{"formula": "IrPdNi2Si2", "sg": "P4mm, tetragonal", "case": "neutral palladium antisite on the nickel site, relative to the pure elements, supercell of 24 atoms", "xc": "MS1", "remark": "doubtful: it includes the strain energy of another functional's geometry", "energy of formation [eV]": 0.3}
{"formula": "ScPdSn", "sg": "P-62c", "case": "neutral Sc-on-Pd antisite (10-fold site), 36-atom cell", "xc": "AM05", "density of electronic states g(E) within roughly 0.4 eV on either side of the Fermi level [states/eV per atom]": 0.525}
{"formula": "K2P3", "sg": "Fddd, orthorhombic", "case": "neutral missing phosphorus atom (site 1 of 2), supercell of 40 atoms, under potassium-rich conditions", "xc": "r2SCAN", "energy of formation [eV]": 0.4}
{"formula": "SrCuTaS4", "sg": "P21/m", "xc": "PBEsol", "atomic volume [A^3/atom]": 25}
{"formula": "Ba3GaO5", "sg": "I4/mcm, tetragonal", "case": "neutral missing gallium atom, simulation box of 36 atoms", "xc": "OFR2", "density of electronic states g(E) within roughly 0.4 eV on either side of the Fermi level [states/eV per atom]": 0.759}
{"formula": "PtNi6Zn2", "sg": "C2/m", "xc": "BEEF-vdW", "magnetic moment per atom [μB/atom]": 0.2}
{"formula": "VSnS2Se2", "sg": "P-3m1, trigonal", "case": "bismuth substituting for tin, site fraction 1/4", "xc": "HSE03", "remark": "doubtful: the run may have ended in a false, metastable or unconverged electronic or spin state", "total spin moment per cell [μ_B]": 4.64, "largest atomic spin magnetic moment [μ_B]": 1.678}
{"formula": "Sc2HfSiO7", "sg": "Cm, monoclinic", "xc": "PBEsol", "Voigt–Reuss–Hill shear modulus [GPa]": 45.10, "aggregate Young's modulus Y (VRH) [GPa]": 121.2, "Poisson's ratio νH in the Hill approximation": 0.343}
{"formula": "Sr2In3Bi2(100) surface", "sg": "C2/m, monoclinic", "case": "11.2 Å thick film", "xc": "LDA", "density of electronic states g(E) within roughly 0.2 eV on either side of the Fermi level [states/eV per atom]": 0.470}
{"formula": "LaInOSe2(110) surface", "sg": "Aem2, orthorhombic", "case": "10.6 Å thick film", "xc": "PBEsol", "IP [eV]": 5.3}
{"formula": "VPd2Au2", "sg": "I4/mmm, tetragonal", "xc": "PBEsol", "density of electronic states g(E) within roughly 0.4 eV on either side of the Fermi level [states/eV per atom]": 0.777}
{"formula": "Ti5Mo3N4", "sg": "Pmm2, orthorhombic", "case": "neutral missing titanium atom (site 2 of 5), relative to the pure elements, supercell of 24 atoms", "xc": "r²SCAN+SOC", "remark": "doubtful: it includes the strain energy of another functional's geometry", "energy of formation [eV]": 3.4}
{"formula": "CoAlSi", "sg": "P21/m", "case": "neutral Si vacancy, 36-atom cell", "xc": "r2SCAN", "average outward displacement of the defect's nearest neighbors [angstrom]": -0.041, "maximum host-atom displacement [angstrom]": 0.248}
{"formula": "Sb2AsS2", "sg": "C2/m, monoclinic", "case": "molybdenum substituting for antimony (3-fold site), site fraction 1/12", "xc": "LDA", "remark": "doubtful: it includes the strain energy of another functional's geometry", "substitutional energy [eV]": 1.9}
{"formula": "C54-titanium disilicide", "case": "antimony substituting for titanium, site fraction 1/12", "xc": "r2SCAN", "density of electronic states g(E) within roughly 0.4 eV on either side of the Fermi level [states/eV per atom]": 0.368}
{"formula": "Ba4GeTeI2", "sg": "P2/m", "case": "neutral Ba vacancy (next to 2 Ge, 3 I and 1 Te), 32-atom cell", "xc": "r2SCAN", "total spin moment per cell [μ_B]": 2, "largest atomic spin magnetic moment [μ_B]": 0.457}
{"formula": "TaIr2Cu(100) surface", "sg": "I4/mmm, tetragonal", "case": "5.9 Å thick film", "xc": "HSE06", "workfunction [eV]": 4.7}
{"formula": "Ta2Co6B(111) surface", "sg": "Fm-3m, cubic", "case": "12.7 Å thick film", "xc": "r2SCAN", "magnetic moment per atom [μB/atom]": 0.3}
{"formula": "Rh2Cd5", "sg": "Pbam, orthorhombic", "case": "neutral missing rhodium atom, simulation box of 28 atoms", "xc": "r2SCAN", "average outward displacement of the defect's nearest neighbors [angstrom]": -0.024, "maximum host-atom displacement [angstrom]": 0.148}
{"formula": "Mg2Y2Cu(100) surface", "sg": "Ibam, orthorhombic", "case": "9.5 Å thick film", "xc": "r2SCAN", "surface energy [J/m^2]": 1.1}
{"formula": "ZrTi2NiSi4", "sg": "Pm, monoclinic", "case": "tungsten substituting for zirconium, site fraction 1/4", "xc": "r2SCAN", "substitutional energy [eV]": 1.7}
{"formula": "Rb2Mn3S4", "sg": "Ibam, orthorhombic", "case": "neutral oxygen at an interstitial site, simulation box of 36 atoms", "xc": "r2SCAN", "remark": "not the ground state", "total spin moment per cell [μ_B]": 60, "largest atomic spin magnetic moment [μ_B]": 4.413}
{"formula": "ZrMoN", "sg": "P4/nmm, tetragonal", "xc": "PBEsol", "density of electronic states g(E) within roughly 0.2 eV on either side of the Fermi level [states/eV per atom]": 0.443, "Voigt–Reuss–Hill shear modulus [GPa]": 144.8, "aggregate Young's modulus Y (VRH) [GPa]": 367.1, "elastic stiffness constant C11 [GPa]": 466.3, "elastic stiffness constant C12 [GPa]": 163.8, "elastic stiffness constant C13 [GPa]": 155.8}
{"formula": "low-pressure magnesium boron nitride", "case": "vanadium substituting for magnesium (3-fold site), site fraction 1/24", "xc": "OFR2", "remark": "doubtful: the moment doesn't fit the electron count, so bands are partly filled on this k-mesh", "total spin moment per cell [μ_B]": 2.875, "largest atomic spin magnetic moment [μ_B]": 2.136}